DFT results

Crystal; Space group; System; Theory; Result
zinc-blende GeSi; -; substitutional Na on the Si site; HSE06; "distance from the Na atom to its nearest neighbour, Ge (charge +1) 2.66 Å; displacement of the Na atom from the lattice site (charge +1) 1.00 Å; distance from the Na atom to its nearest neighbour, Ge (charge 0) 2.64 Å; displacement of the Na atom from the lattice site (charge 0) 1.06 Å; distance from the Na atom to its nearest neighbour, Ge (charge -2) 2.66 Å; displacement of the Na atom from the lattice site (charge -2) 1.10 Å"
diamond-cubic germanium; No. 227; Na on a lattice site; r2SCAN; "distance from the Na atom to its nearest neighbour, Ge (charge -1) 2.70 Å; displacement of the Na atom from the lattice site (charge -1) 1.34 Å; distance from the Na atom to its nearest neighbour, Ge (charge -3) 2.71 Å; displacement of the Na atom from the lattice site (charge -3) 1.28 Å"